Simulation summary

formula & space group & functional & remark & calculated energy band gap [eV] & measured \\
\hline
CuBe4CoO6 & R-3m & r2SCAN+U & - & 2.9 & - \\
neodymium orthoniobate & P2/c, no. 13 & r2SCANh & 4f levels left out & 4.8 & - \\
Pb2Si3O6(TeO3)2 & P213, no. 198 & DFT-HSE06 & - & 5.0 & - \\
molybdic oxide & P2/c, no. 13 & DFT-HSE06 & - & 3.1 & MoO3 (Pnma): band gap = 2.9 eV (direct) \\